Computed values

cubic Laves phase Al2Sc, Zr dopant on a Sc site, substituted fraction x = 1/8 | GGA-PBE (remark: doubtful: it includes the strain energy of another functional's geometry) | ΔE_sub: -0.17 eV
boron subarsenide (B6As), Te dopant on an As site, substituted fraction x = 1/4 | LDA (remark: doubtful: it includes the strain energy of another functional's geometry) | ΔE_sub: 2.96 eV
Cu2O3Sr (space group Pmmn), Lu dopant on a Sr site, substituted fraction x = 1/8 | PET-OMAD-S (machine-learned potential) | ΔE_sub: 0.21 eV
MoSe4Te4W3 (space group Pm), Cl dopant on a Te site (site 3 of 4), substituted fraction x = 1/8 | optB88-vdW | ΔE_sub: -1.04 eV